Calculated properties

CaIn2SiO6 [Cc] (at 6 GPa) was studied in PET-OMat-S (machine-learned potential), where its volume per atom equals 13 Å3/atom.
Within HSE06, Pd₂Rh₂SbAs [P4mm] (remark: doubtful: it includes the strain energy of another functional's geometry) is found to have a formation energy from the elements of -0.7 eV atom⁻¹.
Within DD-RSH-CAM, La₂SeO₅ [Aem2] is found to have a calculated Eg^dir of 6.298 eV.
Within HSE06, In3Y4BN8 [P3m1] (at 5 GPa) (remark: doubtful) is found to have a mh* (harmonic average over directions) of 0.488 m0.
Within PBEsol, monoclinic CoGe is found to have a DOS within ~0.2 eV of EF of 0.569 states/eV per atom, a G_Hill of 92.71 GPa, a modulus of elasticity (Hill average) of 235.9 GPa, an isotropic Poisson ratio (VRH) of 0.272, a polycrystalline longitudinal sound velocity of 5.896 km s⁻¹ and a transverse wave speed cT in a polycrystalline solid of 3.299 km s⁻¹.
Within MACE-MPA-0 (machine-learned potential), CdMgS₂ [P3̄m1] is found to have a stiffness matrix element C44 of 12.69 GPa, an isotropic Poisson ratio (VRH) of 0.365, a polycrystalline longitudinal sound velocity of 4.951 km s⁻¹, a transverse wave speed cT in a polycrystalline solid of 2.281 km s⁻¹ and a θD from elastic constants of 284.2 K.
Within M06-SX, Ga₃BP₄ [I4̄2m] is found to have a calculated VBM–CBM gap of 1.9 eV.
Cu₃K₂RbP₂ [R3̄m] was studied in BLYP, where its calculated Eg^dir equals 1.385 eV.
Within LDA, C7H6ClNO2 [P-1] (at 3 GPa) is found to have a mh* (harmonic average over directions) of 2.173 m0.
Within r²SCAN, GaAlRe₂Si₂ [P4mm] is found to have a calculated VBM–CBM gap of 0.5 eV.
AlMo₄W₂Ti [R3m] was studied in vdW-DF-C09, where its DOS within ~0.4 eV of EF equals 0.841 states/eV per atom.
GaCu₂Pt₂ [R3̄m] was studied in PBEsol, where its K0 equals 191 GPa.
VSTe [P2/m] was studied in rVV10, where its wavenumber of the lowest-lying optical phonon at the Brillouin zone centre (negative if imaginary) equals 58.60 cm-1.
Within PET-OMat-S (machine-learned potential), Pd₂Co₅Pt₃ [P3m1] is found to have a G_Hill of 75.34 GPa, a modulus of elasticity (Hill average) of 200.2 GPa, a stiffness matrix element C11 of 328.8 GPa, a stiffness matrix element C12 of 147.6 GPa, a stiffness matrix element C13 of 121.8 GPa and a stiffness matrix element C33 of 314.4 GPa.
SnPdSc [P6̄2m] (uniaxially strained by -1% along [0001]) was studied in PBEsol, where its volume per atom equals 19 Å3/atom.
Ir₂FeCr [Pmmm] was studied in LDA (remark: doubtful), where its DOS within ~0.2 eV of EF equals 1.128 states/eV per atom, its Fermi-surface average of vF equals 2.851 10⁵ m/s, its spin polarisation in the vicinity of the Fermi level equals -17.33 % and its largest atomic spin magnetic moment equals 2.500 μ_B.